Within r²SCAN shifted to the HSE06 gap, BaOs2O6 (P-31m) is found to have a theoretical blueshift of the absorption onset from the bandgap of 0.36 eV, a direct optical absorption onset E_onset at 10 μm⁻¹ of 2.69 eV, an optical absorption coefficient for vertical transitions at a wavelength of 589 nm of 0.00 per μm and an ideal PCE at 0.5 μm absorber thickness (direct transitions only) of 11.3 %.